* BiInSb2Te6 (space group Imm2): GGA-PBEsol formation energy -0.09 eV per atom
* KSbTe2 (space group C2/c): r2SCAN+rVV10 (remark: doubtful: it includes the strain energy of another functional's geometry) formation energy -0.58 eV per atom